First-principles data

formula; symmetry; case; method; remark; substitution energy E_sub [eV]
orthorhombic cobalt nickel silicide (Co₃Ni₃Si₄); Pmm2, no. 25; Au replacing Ni (next to 2 Co, 3 Ni and 6 Si), substituted fraction x = 1/12; r2SCAN meta-GGA; -; 1.14
tetragonal intermetallic Zr₄ZnGa; I422, no. 97; Al replacing Ga, substituted fraction x = 1/4; DFT (PBEsol); -; 0.50
tetragonal Ge₂SiSn; P4̄m2, no. 115; P replacing Ge (next to 4 Si), substituted fraction x = 1/16; PET-OMat-S (machine-learned potential); -; 0.20
cubic zirconium rhodium boride (ZrRh₃B); Pm3̄m, no. 221; Pd replacing Rh, substituted fraction x = 1/24; BLYP; doubtful: it includes the strain energy of another functional's geometry; 0.93